Simulation summary

ωB97M-V//r2SCAN+rVV10 run on bare rutile TiO2(110), reaction Ti* + TaF5(g) → [1 Ta in Ti's place, with 1 F adsorbed]* + TiF4(g) at a top Ti atom (originally bonded to 5 O), 1.15 nm² cell (remark: not checked against measurements; sensitive to the slab's thickness) finished: reaction energy of the conversion = -0.89 eV
HSE06 on r2SCAN+rVV10 geometries run on S-doped anatase TiO2 (1 S replacing O per 16 f.u.), unstressed P1 phase (remark: not checked against measurements; functionals give different space groups) finished: computed band gap = 2.86 eV
r2SCAN with a full core hole run on a-InGaZnO (In:Ga:Zn = 2:1:3), O atom (neighbours Ga at 1.92 Å (which has 5 O), Zn at 1.94 Å (4 O), In at 2.10 Å (6 O)), defect-free, melt-quenched sample 1, broadened by 1 eV, energy scale aligned to the experimental peak of ZnO (remark: not checked against measurements; a learned potential made the glass) finished: peak cross-section of the O K-edge absorption (1st of 4 peaks) = 1.16 Mb, peak cross-section of the O K-edge absorption (2nd of 4 peaks) = 0.63 Mb, peak cross-section of the O K-edge absorption (3rd of 4 peaks) = 0.70 Mb, peak cross-section of the O K-edge absorption (4th of 4 peaks) = 0.50 Mb
r2SCAN+rVV10 run on α-cristobalite SiO2(101) with 4.9 single silanols per nm², surface O atom (bonded to Si, and to Cu of the adsorbate; 0.4 Å below the adsorbate-free surface's top heavy atom) beside the adsorbed product of the step O-H* + Cu(dmap)2 → O-Cu(dmap)* + Hdmap (dmap = 1-dimethylamino-2-propoxo), coverage 0.61 per nm² (remark: the product may have lower forms) finished: bond length O-Si = 1.59 Å, bond length O-Cu (to the adsorbate) = 1.84 Å
r2SCAN+rVV10//rev-vdW-DF2 run on the reaction Hf(MeCp)N* + H* → HfN* + MeCpH* on Hf/N-terminated HfN(100), MeCpH: 1-methylcyclopentadiene (remark: the same calculation in rev-vdW-DF2 missed its lab check; close to its periodic image, so may depend on the cell's size; the path's real top is probably higher; only an estimate, as no saddle converged) finished: activation barrier from the separately adsorbed reactants = 2.13 eV
LAK with a full core hole on r2SCAN geometries run on amorphous Ga-Zn oxide (Ga:Zn = 1:5), O atom (neighbours Ga at 1.84 Å (which has 4 O), Zn at 1.98 Å (4 O), Zn at 2.00 Å (4 O)), defect-free, quenched sample 7, 1 eV broadening, energy scale calibrated to ZnO's measured peak (remark: not checked against measurements; a learned potential made the glass) finished: peak cross-section of the O K-edge absorption (1st of 2 peaks) = 1.09 Mb, peak cross-section of the O K-edge absorption (2nd of 2 peaks) = 0.44 Mb
PBE0-D3(BJ) on r2SCAN+rVV10 geometries run on La2Hf2O7 glass, across 5 models of 110 atoms each (remark: a learned potential made the glass) finished: computed median gap at Γ with tail states = 5.96 eV
transition-state theory with Eckart tunneling on PW6B95-D3(BJ)//ωB97X-D3(BJ) run on gas-phase metathesis of SiH3N(CH3)2 with Ga(CH3)3 yielding SiH2(CH3)(N(CH3)2) and GaH(CH3)2 (remark: not checked against measurements) finished: log10 of the rate constant in cm³ molecule⁻¹ s⁻¹ (100 °C, high-pressure limit) = -26.3, log10 of the rate constant in cm³ molecule⁻¹ s⁻¹ (200 °C, high-pressure limit) = -24.1, log10 of the rate constant in cm³ molecule⁻¹ s⁻¹ (300 °C, high-pressure limit) = -22.7, log10 of the rate constant in cm³ molecule⁻¹ s⁻¹ (400 °C, high-pressure limit) = -21.6